compound & case & theory & remark & Mg 2p BE shift vs. pristine crystal [eV] \\
\hline
B1 MgO & Rh_Mg defect, charge +1, atom: Mg with 6 O at 2.07 to 2.15 Å, 4.2 Å from the defect & PBEsol ΔSCF on r2SCAN geometries & such values missed their lab check, which had only other elements; the frozen core may make Mg's shifts 10 to 20% too large & 0.42 \\